{"formula": "GaN: GaN with 2 N and 2 H added, in charge state +2, structure 164a70", "xc": "PBEsol", "E − E_start [eV]": -3.46}
{"formula": "Si: silicon with 3 Si added, in charge state +2, structure 7e4287", "xc": "DFT-r2SCAN", "E − E_start [eV]": -0.59}
{"formula": "HfO2: monoclinic HfO2 with 1 Si and 2 H added, and 1 Hf and 1 O removed, in charge state −2, structure 786433", "xc": "PBEsol", "E − E_start [eV]": -0.80}
{"formula": "SiC: 4H-SiC with 2 N added and 3 C removed, in charge state +2, structure ab137f", "xc": "PBEsol", "E − E_start [eV]": -0.21}
{"formula": "SiO2: α-quartz with 3 O added, in charge state −2, structure dc149e", "xc": "DFT-r2SCAN", "E − E_start [eV]": -1.07}
{"formula": "MgO: MgO with 1 C, 2 O, 1 Ti and 1 H added, and 1 Mg removed, in charge state +1, structure ba177f", "xc": "PBEsol", "E − E_start [eV]": -10.36}
{"formula": "ZrO2: monoclinic ZrO2 with 3 O removed, in charge state +1, structure 14e62f", "xc": "DFT-r2SCAN", "E − E_start [eV]": 0.14}
{"formula": "AlN: AlN with 1 O and 2 Si added, and 2 Al removed, in charge state −2, structure faf9a9", "xc": "PBEsol", "E − E_start [eV]": -1.55}
{"formula": "TiN: the TiN(001) surface with 1 N and 4 O added, structure 26485f", "xc": "PBEsol", "E − E_start [eV]": -5.77}
{"formula": "BN: monolayer hexagonal BN with 2 O added, and 1 B and 2 N removed, structure 858040", "xc": "PBEsol", "E − E_start [eV]": -0.69}
{"formula": "InP: InP with 2 C and 2 O added, and 1 In and 1 P removed, in charge state −2, structure f449ab", "xc": "PBEsol", "E − E_start [eV]": -3.00}
{"formula": "WS2: monolayer WS2 with 1 O and 2 H added, and 2 W removed, structure 4e6fdf", "xc": "PBEsol", "E − E_start [eV]": -1.69}